alpha-quartz SiO2 in P3221, trigonal, arsenic-for-oxygen substitution (As(O)), with the pure elements as reservoirs by r2SCAN with HSE06 band edges (remark: not converged with the cell's size; not checked against measurements) => defect formation energy at mid-gap 7.15 eV, ground-state defect charge for E_F − E_V = E_g/2 0.00 e
monoclinic Ga2O3, phosphorus-for-oxygen substitution (P(O)), charge +2, spin 1/2, on the O site with 3 Ga at a mean 1.91 Å, about C1 symmetry, nucleus: O with 3 Ga at 1.84 to 1.99 Å, 2.87 Å from the atom with the most spin by r2SCAN on HSE06 geometries (remark: this charge is never the stable one) => e²qQ/h for ¹⁷O 5.29 MHz, N↑ − N↓ in the atom's Voronoi cell 0.062 electrons
amorphous ternary oxide containing indium and gallium in a mole ratio of 3 to 1, Ga atom (bonded to 4 O at 1.82 to 1.89 Å), defect-free, quenched sample 3 by DFT (r2SCAN) (remark: such values missed their lab check; a learned potential made the glass) => nuclear quadrupole coupling constant C_Q of ⁷¹Ga 21.1 MHz, EFG tensor asymmetry 0.05
one Nb atom on free-standing pristine monolayer 1H-WSe2, at the transition state for passing through by r2SCAN+rVV10 => vertical distance from the sheet midplane 2.46 Å, net atomic charge of Nb from Bader analysis 0.99 e, Hirshfeld moment on Nb 0.89 μB, net spin magnetization 1 μB, minimum Nb–Se distance 2.40 Å, minimum Nb–W distance 2.58 Å
clean monoclinic HfO2(-111) surface, one impact of a neutral 35 eV Ar atom, incident along the normal, aimed at a point 0.1 Å from the middle of the widest gap between the top atoms, on a line that passes 0.30 Å from O 2.0 Å below the top and 1.78 Å from Hf 1.5 Å below the top, slab at 0 K by r2SCAN+rVV10 on r2SCAN geometries (remark: not checked against measurements; one trajectory, not a mean) => residual energy change ΔE (relaxed slab and departed species at rest minus unperturbed slab and free projectile) 2.65 eV
SrIn4 in C2/m, monoclinic, r2SCAN structure, axes b < c < a by r2SCAN+SOC => average Fermi velocity 7.53 ×10⁵ m/s
amorphous mixed oxide of indium, gallium and zinc in the atomic proportions 1:2:1, O atom (bonded to 2 In and 1 Zn; 2.55 Å from the defect) at interstitial H (charge -1; as a hydroxyl; nearest metals Zn at 2.5 Å, Zn at 2.5 Å, Zn at 2.5 Å, Ga at 3.2 Å and Ga at 3.2 Å) by HSE06 on r2SCAN geometries (remark: such values missed their lab check; a learned potential made the glass; metals trap two of the electrons, and in HSE06 such forms are almost never as stable as charge +1; includes a lasting rearrangement of the glass) => ¹⁷O quadrupole coupling C_Q (eQV_zz/h) 5.87 MHz
CH3C(O)2CHC(CH3)O* on Ru(10-15) by rev-vdW-DF2 => q_ads (Bader) -1.47 e, ΔWF on adsorption, 1.35 nm² per adsorbate -0.45 eV, highest harmonic wavenumber of the adsorbate 3045 cm-1
Ni3P-type Ta3Ge, r2SCAN structure by LAK + Boltzmann transport with a constant mean free path (remark: the same calculation in r2SCAN missed its lab check) => n_H(295 K) from the magnitude of the mean Hall coefficient 0.710 ×10²² cm⁻³, μ_H/λ at 295 K (mean free path λ in nm) 2.61 cm²/Vs
MoF6 on clean α-MoO3(010), coverage 0.77 per nm², intact by rev-vdW-DF2//r2SCAN+rVV10 (remark: not checked against measurements) => E_ad (negative values indicate attraction to the surface) -0.23 eV
amorphous ternary oxide containing gallium and zinc in a mole ratio of 1 to 2, nearest metal to an H on metal at an O vacancy holding one H (charge +1) by LAK on r2SCAN geometries (remark: such values missed their lab check; a learned potential made the glass; some sites include a lasting rearrangement of the glass) => average magnitude of C_Q(⁷¹Ga) over 4 such Ga sites 22.0 MHz, absolute ⁷¹Ga C_Q (lowest of 4 sites where that metal is Ga) 8.5 MHz, max abs(C_Q) of ⁷¹Ga for 4 sites with Ga as that atom 35.1 MHz, 1σ dispersion of the absolute quadrupole coupling constant C_Q of gallium-71 over 4 sites occupied by gallium 12.0 MHz
oxygen-deficient antipolar Pbca Hf0.5Zr0.5O2 with cation fractions of 3.12% La and 3.12% Al compensated by vacancies at 1.56% of the oxygen positions, stress-free, one quasi-random Hf15Zr15LaAlO63 cell by r2SCAN+rVV10 => mean Bader net atomic charge on lanthanum 2.13 e, mean Bader net atomic charge on hafnium 2.72 e, mean Bader net atomic charge on zirconium 2.69 e, mean Bader net atomic charge on aluminum 2.59 e, mean Bader net atomic charge on oxygen -1.36 e
e + SbS2 → S + SbS+ + 2e (dissociative ionization, gas phase) by r2SCAN-D4//ωB97X-D3(BJ) (remark: not checked against measurements) => thermochemical threshold E_th(0 K) 10.53 eV
amorphous InGaZnO4, Ga atom (bonded to 4 O at 1.78 to 1.90 Å), defect-free, quenched sample 8 by HSE06 on r2SCAN geometries (remark: such values missed their lab check; a learned potential made the glass) => nuclear quadrupole coupling constant C_Q of ⁷¹Ga 23.9 MHz
alpha-GaN, nitrogen vacancy (V(N)), in its lowest form at each charge by hybrid DFT (HSE06) (remark: not checked against measurements) => (+/0) donor level above the valence band 3.14 eV, pressure derivative of the (+1/0) level position above the valence-band maximum -4 meV/GPa, pressure coefficient of E_C − ε(+1/0) 43 meV/GPa
a shorted capacitor of wurtzite Al0.67Sc0.33N (0001) between Mo(110) electrodes, 8 cation planes thick, ordered alloy with zigzag chains of the rarer cation, bcc Mo strained to fit the film, abrupt single-domain model by TASK on r2SCAN+rVV10 geometries (remark: not checked against measurements) => out-of-plane electric field in the film (negative when opposite to the polarization) 2.3 MV/cm